First-principles data

- a-In-Ga-O (cation ratio In:Ga = 1:2), Ga atom (bonded to 4 O; 2.59 Å from the defect) at interstitial H (charge -1; as a hydroxyl; nearest metals Ga at 2.5 Å, Ga at 2.6 Å, In at 2.7 Å, In at 3.2 Å and Ga at 3.2 Å): LAK on r2SCAN geometries (remark: such values missed their lab check; a learned potential made the glass; metals trap two of the electrons, and in HSE06 such forms are almost never as stable as charge +1) quadrupole coupling C_Q of ⁷¹Ga 17.2 MHz
- a-Ga-Zn-O (cation ratio Ga:Zn = 2:1), Ga atom (bonded to 4 O and 1 H; to 4 O without the defect; 1.51 Å from the defect) at an O vacancy holding one H (charge -1; as H on metal; the missing O was bonded to 3 Ga; nearest metals Ga at 1.5 Å, Ga at 2.0 Å, Zn at 2.7 Å, Ga at 2.8 Å and Zn at 3.4 Å): r2SCAN (remark: such values missed their lab check; a learned potential made the glass; metals trap two of the electrons) quadrupole coupling C_Q of ⁷¹Ga 7.2 MHz, field-gradient asymmetry η 0.47
- amorphous In-Ga oxide (In:Ga = 1:5), Ga atom (bonded to 4 O; to 5 O without the defect; 3.68 Å from the defect) at an O vacancy (charge +2; the missing O was bonded to 1 In and 2 Ga; nearest metals Ga at 2.1 Å, Ga at 2.3 Å, In at 2.4 Å, Ga at 3.1 Å and Ga at 3.2 Å): HSE06 on r2SCAN geometries (remark: such values missed their lab check; a learned potential made the glass; includes a lasting rearrangement of the glass) quadrupole coupling C_Q of ⁷¹Ga 20.1 MHz
- a-InGaZnO (In:Ga:Zn = 1:4:1), Ga atom (bonded to 4 O; 3.24 Å from the defect) at interstitial H (charge -1; as a hydroxyl; nearest metals Ga at 2.5 Å, Ga at 2.5 Å, Ga at 2.7 Å, Ga at 2.9 Å and Zn at 2.9 Å): LAK on r2SCAN geometries (remark: such values missed their lab check; a learned potential made the glass; metals trap two of the electrons, and in HSE06 such forms are almost never as stable as charge +1; includes a lasting rearrangement of the glass) quadrupole coupling C_Q of ⁷¹Ga 19.9 MHz
- a-Ga-Zn-O (cation ratio Ga:Zn = 5:1), Ga atom (bonded to 5 O; 3.22 Å from the defect) at an O vacancy holding one H (charge +1; as H on metal; the missing O was bonded to 2 Ga and 1 Zn; nearest metals Ga at 1.7 Å, Zn at 2.0 Å, Ga at 2.5 Å, Ga at 2.8 Å and Ga at 3.2 Å): r2SCAN (remark: such values missed their lab check; a learned potential made the glass) quadrupole coupling C_Q of ⁷¹Ga 10.1 MHz, field-gradient asymmetry η 0.70
- amorphous Ga₂O₃ (a-Ga₂O₃), Ga atom (bonded to 5 O and 1 H; to 5 O without the defect; 1.90 Å from the defect) at interstitial H (charge -1; as H on metal; nearest metals Ga at 1.6 Å, Ga at 1.9 Å, Ga at 2.9 Å, Ga at 3.0 Å and Ga at 3.4 Å): LAK on r2SCAN geometries (remark: such values missed their lab check; a learned potential made the glass; usually not the lowest form at this charge; includes a lasting rearrangement of the glass) quadrupole coupling C_Q of ⁷¹Ga -20.2 MHz
- a-InGaZnO (In:Ga:Zn = 3:2:1), Ga atom (neighbours O at 1.84, 1.84 and 1.85 Å; H at 1.63 Å; nearest metal In at 3.04 Å; 1.63 Å from the defect) at an O vacancy holding one H (charge +1; as H on metal; the missing O was bonded to 1 In, 2 Ga and 1 Zn; nearest metals Ga at 1.9 Å, In at 2.4 Å, Zn at 2.5 Å, Ga at 2.6 Å and Ga at 3.5 Å): r2SCAN (remark: such values missed their lab check; a learned potential made the glass) quadrupole coupling C_Q of ⁷¹Ga -11.2 MHz, field-gradient asymmetry η 0.49